Calculated properties

Bi6MgO8(SO4)2 [C2] by r2SCAN -> splitting of the top two valence bands 0.13 eV
Sr2SnGeN [P21/m] by r2SCAN+rVV10 -> volume-specific absorption cross-section σ_abs/V of a small sphere in H₂O (400–700 nm) 12 μm²/μm³, volume-specific absorption cross-section σ_abs/V of a small sphere in H₂O (700–1350 nm) 4.3 μm²/μm³
CoIr3 [R-3m] by HSE06 -> calculated band-gap energy 0.00 eV
Y2AuC [P63/mmc] by r2SCAN -> density of states at the Fermi level with spin-orbit coupling 0.63 per eV per atom